crystal; system; functional; remark; ground-state q_Bader(Mo) [e]; final-state Bader charge of Mo, including the core-hole charge [e]
Mo(110), with half a layer of O in threefold hollows (2×1); "surface Mo atom (bonded to O and 10 Mo, and to O of the adsorbate; 1.1 Å below the adsorbate-free surface's top heavy atom) beside reacted dicobalt hexacarbonyl tert-butylacetylene (rearranged), coverage 0.55 per nm²"; r2SCAN on r2SCAN+rVV10 geometries; other products may be lower; 0.64; 0.19